DFT results

V4Pd (Fmmm), (100) surface, 9.2 Å film by SevenNet-l3i5 (machine-learned potential) => surface energy 2.40 J/m2
V<sub>2</sub>WSi<sub>2</sub>(100) (P4/mbm), film thickness 9.7 Å by DFT-PBEsol => surface energy 2.62 J/m2
Ru<sub>3</sub>Pt<sub>2</sub>Ag(010) (Cm), film thickness 6.8 Å by PET-OMat-S (machine-learned potential) => surface energy 2.09 J/m2
Mg<sub>3</sub>La<sub>3</sub>Pd<sub>2</sub>In(10-10) (P-62m), film thickness 6.5 Å by DFT-r2SCAN => surface energy 0.99 J/m2
NiAuAgIn<sub>2</sub>(11-20) (P3m1), film thickness 4.4 Å by MACE-MPA-0 (machine-learned potential) => surface energy 0.67 J/m2
Ti<sub>8</sub>C<sub>3</sub>N<sub>2</sub>(110) (C2/m), film thickness 5.1 Å by DFT-PBEsol => surface energy 2.61 J/m2
LiYPo<sub>2</sub>(11-20) (R-3m), film thickness 13.1 Å by PET-MAD-S 1.6 (machine-learned potential) => surface energy 0.50 J/m2
IrPdGe2 (Pmn21), (010) surface, 11.1 Å film by PET-OMAD-S (machine-learned potential) => surface energy 1.93 J/m2
CaRuGa<sub>2</sub>(11-20) (R-3m), film thickness 10.5 Å by DFT-HSE06 (remark: doubtful: it includes the strain energy of another functional's geometry) => surface energy 1.32 J/m2
scheelite-type barium tungstate(001), film thickness 12.5 Å by MACE-MPA-0 (machine-learned potential) => surface energy 0.41 J/m2
Nb<sub>4</sub>VGe<sub>3</sub>(101) (I4/mcm), film thickness 11.2 Å by DFT-HSE06 (remark: doubtful: it includes the strain energy of another functional's geometry) => surface energy 2.15 J/m2
Zr<sub>2</sub>TiVN<sub>4</sub>(11-20) (R3m), film thickness 6.2 Å by DFT-r2SCAN => surface energy 2.53 J/m2